La2Pd4Pt2In (space group No. 12) by vdW-DF3-opt2 (remark: doubtful: it includes the strain energy of another functional's geometry) -> formation energy per atom -0.8 eV per atom
HfZnGa (space group No. 194) by r2SCAN -> formation energy per atom -0.4 eV per atom